Calculated properties

TaSi2 (space group P6222, hexagonal), manganese interstitial defect by r2SCAN (remark: not checked against measurements) => solution energy (against bulk Mn) 2.38 eV